The reaction O-SiMe2(NMe2)* + OH → O-SiMe2(OH)* + NMe2 (ligand's substitution by a radical; following O-H* + SiMe2(NMe2)2 → O-SiMe2(NMe2)* + HNMe2; the grafted Si is bonded to one O of the surface) on SiO2(101) surface (α-cristobalite) bearing 4.9 OH/nm² as single silanols (1.63 nm² cell) was studied in r²SCAN+rVV10, where its length of the new Si-O bond in the product equals 1.66 Å.